{"formula": "α-cristobalite SiO2(101) with 4.9 single silanols per nm²", "case": "band of the bend of OH bonded to Si (mixed with the rock of CH3 bonded to C; the higher in wavenumber of 2 such; one mode per cell) at the reacting site after the step O-HfCl3* + tBuOH → O-HfCl2(OtBu)* + HCl (earlier: HfCl4 binds at O-H and loses Cl as HCl), 1.6 nm² cell", "xc": "DFT-PBEsol", "remark": "not checked against measurements; the product may have lower forms; rough, from few k-points", "in-plane IR intensity per cell (x + y) [km/mol]": 33}